Calculated properties

At the PBE+D3(BJ) level, TaW3S8 (Cm) (+2% (100) biaxial strain) shows a strain energy of 11.45 meV atom⁻¹ and a ⟨σ∥⟩ (tension positive) of 5.318 GPa.